Simulation summary

Q: What does r2SCAN+rVV10 give for a substrate-free film of 6 cation layers cut parallel to (0001) from a wurtzite-type AlN crystal (P63mc) (2×2 slab, Cl⁻ on the positive side and H⁺ on the negative side, each at a coverage of 2 per 33 Å²) (remark: not checked against measurements; includes the effect of the field from its faces' net charge)?
A: The excess stress per face along the cell's 6.20 Å edge (positive if tensile) is -3.78 N/m, the excess stress per face perpendicular to the cell's 6.20 Å edge (positive if tensile) is -4.64 N/m and the magnitude of the shear excess stress per face along the cell's 6.20 Å edge is 0.03 N/m.